Calculated properties

[GGA-PBEsol] LaSc2Al3 [#123]: elastic stiffness coefficient c33 = 98.90 GPa, elastic stiffness coefficient c44 = 72.55 GPa, directionally averaged bare plasma frequency = 3.192 eV, ħω_p,ab = 3.584 eV, free-carrier plasma energy in the c direction = 2.211 eV, (ρλ)_avg over directions = 19.32 10⁻¹⁶ Ω m²
[GGA-PBEsol] LaZn2Al2 [#123]: elastic stiffness coefficient c33 = 149.9 GPa, elastic stiffness coefficient c44 = 77.12 GPa, directionally averaged bare plasma frequency = 4.359 eV, ħω_p,ab = 4.602 eV, free-carrier plasma energy in the c direction = 3.827 eV, (ρλ)_avg over directions = 18.98 10⁻¹⁶ Ω m²
[GGA-PBEsol] Ba3Sc2ZrS9 [P-3m1]: elastic stiffness coefficient c33 = 92.35 GPa, elastic stiffness coefficient c44 = 43.25 GPa, highest Gamma-point phonon wavenumber of the calculated cell = 423.8 1/cm, Poisson's ratio (Voigt–Reuss–Hill average) = 0.314, isotropic aggregate VP = 5.145 km s⁻¹, polycrystalline shear wave velocity = 2.678 km s⁻¹
[GGA-PBEsol] LaHf2Ni [#123]: elastic stiffness coefficient c33 = 107.4 GPa, elastic stiffness coefficient c44 = 39.81 GPa, directionally averaged bare plasma frequency = 4.009 eV, ħω_p,ab = 4.052 eV, free-carrier plasma energy in the c direction = 3.921 eV, (ρλ)_avg over directions = 12.92 10⁻¹⁶ Ω m²
[DFT-LDA] LaYCN2O2 [#156]: elastic stiffness coefficient c33 = 218.5 GPa, elastic stiffness coefficient c44 = 6.20 GPa, Poisson's ratio (Voigt–Reuss–Hill average) = 0.419, isotropic aggregate VP = 5.629 km s⁻¹, polycrystalline shear wave velocity = 2.106 km s⁻¹, Debye temperature ΘD from the average sound velocity = 291.2 K
[GGA-PBEsol] LaHgPO [#129]: elastic stiffness coefficient c33 = 86.01 GPa, elastic stiffness coefficient c44 = 20.10 GPa, Poisson's ratio (Voigt–Reuss–Hill average) = 0.313, isotropic aggregate VP = 3.762 km s⁻¹, polycrystalline shear wave velocity = 1.962 km s⁻¹, Debye temperature ΘD from the average sound velocity = 244.4 K
[HSE] NbZrGe2As2 [P4mm]: elastic stiffness coefficient c33 = 301.9 GPa, elastic stiffness coefficient c44 = 21.05 GPa, Poisson's ratio (Voigt–Reuss–Hill average) = 0.318, isotropic aggregate VP = 5.339 km s⁻¹, polycrystalline shear wave velocity = 2.761 km s⁻¹, Debye temperature ΘD from the average sound velocity = 353.3 K
[GGA-PBEsol] LaAuZn2Sn [#107]: elastic stiffness coefficient c33 = 106.3 GPa, elastic stiffness coefficient c44 = 31.37 GPa, Poisson's ratio (Voigt–Reuss–Hill average) = 0.346, isotropic aggregate VP = 3.686 km s⁻¹, polycrystalline shear wave velocity = 1.789 km s⁻¹, Debye temperature ΘD from the average sound velocity = 215.4 K